{"formula": "wurtzite GaN", "sg": "P63mc, No. 186", "case": "interstitial Au, charge +2, spin 1/2, about Cs symmetry, nucleus: Au with 2 N at 1.90 to 2.08 Å and 2 Ga at 2.33 to 2.42 Å, part of the defect, 1.9 Å from the atom with the most spin", "xc": "DD-PBE0 on HSE06 geometries", "net spin on the atom (in its Voronoi cell) [electrons]": 0.106}
{"formula": "β-Si3N4", "sg": "P63/m", "case": "Ge on Si's site next to Ge on Si's site, net spin 1 μB at charge -1 and 0 μB at charge -2, in a metastable form at charge -2", "xc": "HISS", "remark": "one charge is never the lowest (negative U)", "mass-weighted displacement ΔQ between the charge states (-1/-2) [amu^½ Å]": 2.62, "largest displacement of an atom between the charge states (-1/-2) [Å]": 0.39}
{"formula": "Si at the Σ9 (114)[1-10] symmetric tilt grain boundary in fcc Ir", "case": "0.8 solute atoms per nm²", "xc": "GGA-PBEsol", "remark": "the same calculation in r2SCAN missed its lab check; a lower structure may exist", "segregation energy from its most stable site in bulk Ir (negative if bound) (most stable site) [eV]": -0.89}
{"formula": "ordered Hf0.5Zr0.5O2", "sg": "Pc, No. 7", "case": "Al–La defect pair (Al_Zr–La_Zr), polar orthorhombic phase, Hf and Zr in alternate (001) planes, charge -1, spin 1/2, about C1 symmetry, nucleus: Al with 4 O at 1.82 to 1.87 Å, part of the defect, 2.82 Å from the atom with the most spin", "xc": "DD-PBE0 on HSE06 geometries", "remark": "this charge is never the stable one; the isotropic part lacks core polarization", "isotropic ²⁷Al hyperfine coupling a [MHz]": -11.2, "axial ²⁷Al hyperfine coupling b (A∥ = a + 2b) [MHz]": 0.80}
{"formula": "non-crystalline In–Ga–Zn oxide with [In]:[Ga]:[Zn] = 5:1:3", "case": "O atom (bonded to 3 In and 1 Zn; 2.93 Å from the defect) at interstitial H (charge -1; as H on metal; nearest metals Zn at 1.7 Å, In at 1.9 Å, In at 2.7 Å, In at 3.3 Å and Ga at 3.3 Å)", "xc": "LAK on r²SCAN geometries", "remark": "such values missed their lab check; a learned potential made the glass; usually not the lowest form at this charge", "quadrupole coupling C_Q of ¹⁷O [MHz]": 1.98}
{"formula": "polar orthorhombic (Pca21) Hf0.25Zr0.75O2 with Mg on 6.25% of the cation sites and compensating vacancies on 3.12% of the O sites", "case": "stress-free, one quasi-random Zr23Hf7Mg2O62 cell, uniform polarization reversal with the polar and spacer layers swapping roles", "xc": "r²SCAN+rVV10", "remark": "this method missed its lab check; real films switch at far lower fields", "intrinsic coercive field from the path's steepest slope (forward) [MV/cm]": 8.1, "intrinsic coercive field from the path's steepest slope (backward) [MV/cm]": 3.9}
{"formula": "N2H4 adsorbed on Mo(321) precovered with 2.4 (Cp) per nm²", "case": "1.67 nm² cell", "xc": "optB88-vdW//rev-vdW-DF2", "remark": "the same calculation in rev-vdW-DF2 missed its lab check on clean surfaces; the layer has a lower arrangement that the search missed", "adsorption energy (negative if bound) [eV]": -1.57}
{"formula": "trimethylsilylated α-cristobalite SiO2(101) (2.4 OSiMe3/nm², 2.4 OH/nm²)", "case": "C atom (in a molecule with no bond to the surface; bonded to 3 H and O; C-O 1.41 Å) of intact adsorbed Hf(OMe)4, adsorption density 0.61 nm⁻²", "xc": "r²SCAN ΔSCF on r²SCAN+rVV10 geometries", "remark": "its lab check passed, but had no case like this; one of several forms of this termination", "core-level C 1s binding energy (from the vacuum level of the adsorbate-free surface, calibrated to one measured line) [eV]": 290.60}
{"formula": "amorphous CaMgSi2O6", "case": "reaction Mg-O + NH3 → Mg-NH2 + H-O of one molecule with one Mg-O bond, at one 1.99 Å bond picked as typical, with the attacked Mg bonded to 5 O, and the leaving O to 1 Si, 1 Mg and 1 Ca at angles of 101° and 114° to the bond", "xc": "r²SCAN+rVV10", "remark": "a learned potential made the glass; other bonds change too; the product is barely a minimum", "zero-point correction to the transition-state energy (relative to the free gas and the empty glass) [eV]": 0.03, "zero-point correction to the reaction energy (from the free gas and the empty glass) [eV]": 0.08}
{"formula": "gas-phase dissociative ionization e⁻ + TiCl3(Me-amd) → TiCl2(Me-amd)⁺ + Cl + 2 e⁻", "case": "Me-amd: N,N'-dimethylacetamidinato", "xc": "ωB97M-V//ωB97X-D3(BJ)", "remark": "not checked against measurements", "thermochemical threshold energy at 0 K [eV]": 10.18}
{"formula": "LaAlO3 with an amorphous structure", "case": "reaction La-O + H2 → La-H + H-O of one molecule with one La-O bond, one site picked for a low TS, d(La–O) = 2.4 Å, CN(attacked La) = 7 O, CN(leaving O) = 1 Al + 2 La, angles to the bond at O = 102°, 125°", "xc": "r²SCAN+rVV10", "remark": "a learned potential made the glass; rough, as the saddle's unstable mode wasn't resolved", "zero-point correction to the transition-state energy (relative to the free gas and the empty glass) [eV]": 0.14}
{"formula": "tetragonal O2Ti", "sg": "P42/mnm, No. 136", "case": "rutile-type, [001] shear of (110) planes, otherwise stress-free", "xc": "r²SCAN", "strain normal to the plane (at 1.4% shear strain) [%]": 0.0}
{"formula": "parallel bilayer of Bi2SeTe2 midway between AbCaB CaBcA and AbCaB AbCaB stacking", "case": "stacking order: bottom → top, anions: uppercase", "xc": "optB86b-vdW", "remark": "not checked against measurements; sensitive to the choice of valence shells", "energy relative to AbCaB CaBcA stacking [meV per unit cell]": 46.05, "interlayer spacing between the facing atomic planes [Å]": 3.177}
{"formula": "the reaction cyclo[CH(O)CHCHCHCH]* → (Cp)* + O* on Rh(111) precovered with 9.9 O per nm²", "case": "1.01 nm² cell", "xc": "harmonic transition-state theory on rev-vdW-DF2", "remark": "this method missed its lab check on clean surfaces' barriers; the layer rearranges into a higher form than its reference, and a lower one may exist; the search may have missed a lower arrangement of the layer", "log10 of the backward rate constant in s⁻¹ (300 °C, per site at unit coverages)": -0.9}
{"formula": "polar orthorhombic HfO2 (space group Pca2_1) with 3.12% of the cations replaced by Sr and 3.12% by W", "case": "fully relaxed, single Hf30SrWO64 SQS", "xc": "r²SCAN", "remark": "not checked against measurements", "Hill bulk modulus [GPa]": 198, "Hill shear modulus [GPa]": 108}
{"formula": "an O vacancy with added Cl near the interface of Al2O3 on cation-terminated In0.5Ga0.5As(001)", "case": "0.1 Å into the In0.5Ga0.5As from interface 1, the upper cation-terminated (001) face of In0.5Ga0.5As against Al2O3", "xc": "HSE", "remark": "one site in one model", "net spin moment (charge state +1) [μB]": 0.00, "length of the Cl atom's shortest bond, to Ga (charge state +1) [Å]": 2.420, "intrinsic atomic orbital (IAO) charge of the Cl atom (charge state +1) [e]": -0.19}